{"compound": "ZrAuGe₂", "space_group": "P4/mmm", "system": "neutral zirconium vacancy defect (Vac_Zr), 32-atom supercell, elemental reference states", "method": "GGA-PBEsol", "formation energy [eV]": 2.45}
{"compound": "SrLa₄Ag₅", "system": "film, in (110) orientation,, thickness: approx. 8 Å", "method": "HSE", "calculated band gap Eg [eV]": 0.00}
{"compound": "SrPdSb", "space_group": "I4₁md", "method": "r²SCAN", "average volume per atom [A^3/atom]": 27.2}
{"compound": "CsCl-type RuAl", "system": "substitutional tungsten on the aluminum site (W_Al), 1 of 16 replaced", "method": "AM05", "remark": "doubtful: it includes the strain energy of another functional's geometry", "substitution energy E_sub [eV]": 0.26}
{"compound": "YMnSiN", "space_group": "P4/nmm", "system": "(100) surface, 3.6 Å thin film", "method": "r²SCAN", "DOS within ~0.2 eV of EF [states/eV per atom]": 0.680, "spin polarization ratio near the Fermi energy [%]": -33.79, "largest atomic spin magnetic moment [μ_B]": 2.153}
{"compound": "SmMnSi", "space_group": "P4/nmm", "system": "(100) surface, 5.9 Å thin film", "method": "PBEsol+SOC", "surface formation energy [J/m²]": 1.46}
{"compound": "WAlO4", "space_group": "C2/m", "system": "Co substituting for Al, 25% Co", "method": "r²SCAN", "lattice parameter a [Å]": 9.163, "lattice parameter b [Å]": 5.780, "lattice constant c [Å]": 4.572, "avg. dopant–NN distance (6 neighbors) [Å]": 2.004, "volumetric strain based on volume per atom [%]": 1.887}
{"compound": "Ag4Al3", "space_group": "R-3m", "system": "(11-20) surface, 4.3 Å film", "method": "DFT-LDA", "DOS within ~0.2 eV of EF [states/eV per atom]": 0.390}